Computed values

[hybrid DFT (HSE06)] Al2 As2 In1 N1 [#44]: calculated band gap = 0.76 eV
[HISS] C1 Ge3 Si6 Sn2 [#5]: calculated band gap = 0.76 eV
[rev-vdW-DF2] In1 P1 Sr1 [#156], with the lattice vectors of SrInAs: calculated band gap = 0.70 eV
[hybrid DFT (HSE06)] Cl4 Cu1 In3 [#121]: calculated band gap = 2.60 eV
[optB88-vdW] As2 Mg2 Na1 Rb1 [#99]: calculated band gap = 0.83 eV
[PBEsol+SOC] Au1 Ge1 La1 Zn2 [#44]: calculated band gap = 0.00 eV
[MGGAC] B4 Cl3 F1 Se4 [#38]: calculated band gap = 2.94 eV
[TASK] Cd2 Ga1 Li1 S4 [#121], ε_biax = -1.5% in the (001) plane: calculated band gap = 3.50 eV
[r2SCAN+rVV10+SOC] As1 Ga3 N2 [#156], ε_biax = +2% in the (10-10) plane: calculated band gap = 0.00 eV
[PBEsol+DMFT] Co3 Mn2 Ni3 Pt3 W1 [#2]: calculated band gap = 0.00 eV
[hybrid DFT (HSE06)] Mo2 Pd1 Ti3 [#123]: calculated band gap = 0.00 eV
[hybrid DFT (HSE06)] Hg1 S1 Se1 Zn1 [#9], -1.2% uniaxial deformation along [010]: calculated band gap = 1.26 eV
[optB88-vdW+U] hexagonal Gd2O3 [#164], ε_biax = -3.6% in the (10-10) plane: calculated band gap = 3.83 eV [expt.: unstrained Gd2O3 (bixbyite, Ia-3): band gap 5.3 eV]
[TM] AlB2-type LuB2: calculated band gap = 0.00 eV
[hybrid DFT (HSE06)] LaScAs [P4/nmm]: calculated band gap = 0.00 eV
[SCAN+rVV10] Cd2 Hg1 Te4 Zn1 [#6]: calculated band gap = 0.43 eV
[DFT (PBEsol)] Ge3 Os1 Y1 [#107]: calculated band gap = 0.00 eV
[TASK] In1 Nb1 Rb1 Te4 Tl1 [#23], with the lattice vectors of CsTlInNbTe4: calculated band gap = 1.71 eV
[hybrid DFT (HSE06)] CsCdTlCl6 [P312], -1.5% biaxial strain in the (0001) plane: calculated band gap = 3.48 eV
[hybrid DFT (HSE06)] Ba1 Li1 Na1 O4 Sn1 [#82]: calculated band gap = 4.31 eV
[hybrid DFT (HSE06)] Co1 Pt8 [#139], (001) in-plane biaxial strain of +1.5%, no out-of-plane cell relaxation: calculated band gap = 0.00 eV
[hybrid DFT (HSE06)] V6WMo [P4/mmm]: calculated band gap = 0.00 eV
[DFT (r2SCAN)] CuSc2O [R3m], -3% biaxial strain in the (0001) plane: calculated band gap = 0.00 eV
[hybrid DFT (HSE06)] S2 Ti1 [#60]: calculated band gap = 1.05 eV [expt.: S2 Ti1 (P-3m1): band gap 0.2 eV (approximate, degenerate semiconductor)]
[hybrid DFT (HSE06)] Cd1 Cu2 Sr1 [#166]: calculated band gap = 0.00 eV
[hybrid DFT (HSE06)] Ga2 S1 Se1 Te1 [#9]: calculated band gap = 1.82 eV
[hybrid DFT (HSE06)] Lu1 S1 Sb1 [#139]: calculated band gap = 0.00 eV
[hybrid DFT (HSE06)] Na2ThAs2 [P-3m1]: calculated band gap = 1.79 eV
[hybrid DFT (HSE06)] Ba1 Cu1 Sn1 [#129]: calculated band gap = 0.00 eV
[DD-r2SCANH] Sc2GaN3 [C2/c], on the lattice of Sc2InN3: calculated band gap = 2.15 eV
[hybrid DFT (HSE06)] S1 Se2 Te1 Zr2 [#156], with the lattice vectors of Ge2SSe2Te: calculated band gap = 0.00 eV
[hybrid DFT (HSE06)] Cd1 Ge1 Rb2 Se4 [#121]: calculated band gap = 2.80 eV